First-principles data

Within CCSD(T)//ωB97X-D3(BJ), the gas-phase ligand exchange Al(CH3CH(CH3)O)(CH3)2 + GeH4 → AlH(CH3CH(CH3)O)(CH3) + GeH3CH3 (remark: not checked against measurements) is found to have a heat of reaction ΔH at 298 K of 14.6 kJ mol⁻¹.

the elementary step CH3CH(CH3)OH* → CH3CH(CH2)OH* + H* on O-covered Mo(110) with 10.7 preadsorbed O atoms per nm² (1.12 nm² surface supercell) was studied in rev-vdW-DF2 (remark: the layer has a lower arrangement that the search missed; the barrier may be too high, as the path starts above the reactants' lowest state), where its breaking C-H bond distance at the TS equals 1.69 Å, its magnitude of the TS imaginary frequency with the slab atoms held fixed equals 769 1/cm, its q_Bader(ads) at the TS equals -0.27 e and its zero-point vibrational energy correction to the forward reaction barrier equals -0.14 eV.

Within r2SCAN, a Ga atom (bonded to 4 O; to 5 O without the defect; 2.33 Å from the defect) at an O vacancy (charge 0; the missing O was bonded to 3 Ga; nearest metals Ga at 1.4 Å, Ga at 1.7 Å, Ga at 2.3 Å, Ga at 3.0 Å and Ga at 3.6 Å) in amorphous Ga2O3 (remark: not checked against measurements; a learned potential made the glass; with the core hole its sign may differ) is found to have an initial-state Ga 1s binding energy relative to the average for gallium in the defect-free film of 0.25 eV and a defect-induced initial-state shift in the Ga 1s binding energy of the same atom of 0.38 eV.

Within rev-vdW-DF2, the band of the bend of OH bonded to two Ir (mixed with the skeletal bend at CH bonded to two C and Ru; the lower in wavenumber of 2 such; one mode per cell) at the reacting site after the step Ru(EtCp)2 → C14H17Ru* + H* (Ru(EtCp)2 dissociates at a C-H bond of an ethyl's CH3) on Ir(111), with a quarter layer of O in fcc hollows (2×2) (1.0 nm² cell) (remark: such values missed their lab check in r2SCAN+rVV10; the product may have lower forms) is found to have a ν̃_harm of 607 1/cm.

An O atom (bonded to 2 In and 1 Zn; 2.68 Å from the defect) at an O vacancy (charge 0; the missing O was bonded to 2 In and 1 Ga; nearest metals In at 1.5 Å, Ga at 1.7 Å, Zn at 2.5 Å, In at 2.7 Å and Ga at 3.0 Å) in amorphous InGaZnO4 with a low mass density of 4.75 g cm⁻³ was studied in r2SCAN (remark: not checked against measurements; a learned potential made the glass; includes a lasting rearrangement of the glass; with the core hole its sign may differ), where its initial-state O 1s binding energy relative to the average for oxygen in the defect-free film equals -0.44 eV and its defect-induced initial-state shift in the O 1s binding energy of the same atom equals 0.13 eV.

La on Hf's site next to La on Hf's site in HfO2 [Pca21] (charge -1, spin 1/2, about C1 symmetry, nucleus: La with 8 O at 2.22 to 3.01 Å, part of the defect, 6.37 Å from the atom with the most spin) was studied in PBEsol on HSE06 geometries (remark: this charge is never the stable one; the defect's images may have set the spin's place; the electron may be partly the host's own; the isotropic part lacks core polarization), where its A_iso(¹³⁹La) equals -0.92 MHz and its axial component T of the ¹³⁹La A-tensor (A∥ = a_iso + 2T) equals 0.53 MHz.

Within HSE06, substitutional hafnium on the zirconium site next to an oxygen interstitial in monoclinic zirconia (charge +1, spin 1/2, about C1 symmetry, nucleus: O with 1 O at 1.37 Å, 2 Zr at 2.19 to 2.30 Å and 1 Hf at 2.36 Å, 1.37 Å from the atom with the most spin) (remark: this charge is never the stable one) is found to have an isotropic hyperfine interaction with the oxygen-17 nucleus of -19.6 MHz, a ¹⁷O anisotropic hfi parameter (A∥ − a)/2 of -33.0 MHz, a quadrupolar coupling constant χ of oxygen-17 of -15.6 MHz, an EFG asymmetry (Vxx − Vyy)/Vzz of 0.29, an atomic spin population (Voronoi partitioning) of 0.163 electrons and a l = 0 projected spin population in the atom's PAW sphere of 0.003 electrons.

Within r²SCAN on r²SCAN+rVV10 geometries, an interstitial O at the 180° domain wall on (100) in polar orthorhombic (Pca21) Hf0.5Zr0.5O2 (with the tetragonal pattern reversed and the polar layers in register, cations ordered in planes that alternate along c, charge -2, defect at (0, 0, 0.5) of the non-polar parent's cell, one defect per 51 Å² of wall, wall moving with oxygen crossing the cation plane) (remark: not checked against measurements) is found to have a DW migration barrier, defect-free, same wall area of 0.105 eV.